DFT results

DFT (PBEsol) gives chalcopyrite AgAlS₂ in I4̄2d (biaxially strained by +2.4% in the (110) plane, cell otherwise fixed) an E(ε) − E(0) of 11.62 meV atom⁻¹ and an avg. in-plane stress (+ = tension) of 3.600 GPa.
DFT (PBEsol) gives AlHfNaO₄ in I4̄ a C33 of 55.89 GPa, a C44 of 21.43 GPa, a Poisson's ratio (Hill) of 0.273, a polycrystalline longitudinal elastic wave velocity v_l of 3.973 km s⁻¹, a polycrystalline shear wave velocity of 2.220 km s⁻¹ and a Θ_D (elastic) of 290.6 K.
HSE06 hybrid DFT predicts that AuCuGeLa₂SnZn₄ in Amm2 has a density of states N(E) averaged over approximately E_F ± 0.4 eV of 0.335 states/eV per atom, a maximum phonon frequency at Γ (simulation cell) of 238.7 1/cm and a ΔE_mix vs. Amm2 La₂CuAuZn₄Ge₂ and Amm2 La₂CuAuZn₄Sn₂ of -0.044 meV atom⁻¹.
DFT-LDA gives Hg₄SSe₂Te in Pmm2 a V/N of 28.6 A^3/atom.
r2SCAN meta-GGA gives O₆SbScSr₂ in I4/m (+0.8% equibiaxial strain in (110)) a static dielectric constant κ of 21.2. As measured, unstrained O6SbScSr2 (tetragonal) has a static permittivity of 12.5 (at 1 MHz).
DFT (PBEsol) predicts that Sr3Sc2Cu2O5Se2 in I4/mmm has a C13 of 59.18 GPa, a C33 of 116.5 GPa, a C44 of 21.19 GPa, a Poisson's ratio (Hill) of 0.335, a polycrystalline longitudinal elastic wave velocity v_l of 5.138 km s⁻¹ and a polycrystalline shear wave velocity of 2.558 km s⁻¹.
EAM (force field) gives Mo₅Ta₄ in P3̄m1 a bulk modulus B_0 of 226 GPa.
r2SCAN meta-GGA predicts that Ca₂ClI₅In₂ in Amm2 has a harmonic mean of the directional hole effective masses of 1.386 m_0, a maximum phonon frequency at Γ (simulation cell) of 229.4 1/cm and a ΔE_mix vs. Cmcm CaInCl₃ and Cmcm CaInI₃ of -3.622 meV atom⁻¹.
PET-MAD-S 1.6 (machine-learned potential) gives MgScZnPt in P4mm a C44 of 54.23 GPa and a Poisson's ratio (Hill) of 0.287.
DFT (PBEsol) predicts that SrAl2SiSn in P3m1 has a V/N of 24.7 A^3/atom.
DD-RSH-CAM gives Al₃GaP₃Sb in Pmm2 a calculated band gap of 1.40 eV.
r2SCAN meta-GGA gives Ba₂OSb₂Zn₂ in P6₃/mmc a lowest optical phonon frequency at Γ (imaginary shown as negative) of 35.95 1/cm, a direction-averaged lattice contribution to the thermal conductivity at 300 K of 3.115 W/m·K, a κ_ph(300 K) perpendicular to the c axis of 3.399 W/m·K, a c-axis κ_lat at 300 K of 2.546 W/m·K and an average lattice thermal conductivity of the isotopically pure crystal at 300 K of 3.152 W/m·K.